Simulation summary

We ran HSE06 hybrid DFT on one N atom replacing one O atom in amorphous In-Zn oxide (In:Zn atomic ratio 2:1) (at an O site originally bonded to Zn at 1.90 Å, In at 2.05 Å, In at 2.08 Å, Fermi level at the conduction band minimum, against ½N2 and ½O2) (remark: a learned potential made the glass; not checked against measurements, and a related check on crystals missed; a single hole may be bound too weakly; one site in one model) and found that its energy of formation for charge state 0 is 4.39 eV.
We ran r2SCAN meta-GGA on an O atom (bonded to 4 In; 3.86 Å from the defect) at an O vacancy holding one H (charge +1; as H on metal; the missing O was bonded to 3 In and 1 Zn; nearest metals In at 2.1 Å, In at 2.2 Å, Zn at 2.4 Å, In at 2.8 Å and In at 3.4 Å) in amorphous In-Ga-Zn oxide (In:Ga:Zn = 10:1:1) (remark: not checked against measurements; a learned potential made the glass; without the cell's charged background, about 0.2 eV higher per unit of positive charge; with the core hole its sign may differ) and found that its O 1s binding energy shift in the initial-state approximation, relative to the O mean in the pristine film is 0.21 eV and its defect-induced initial-state shift in the O 1s binding energy of the same atom is 0.17 eV.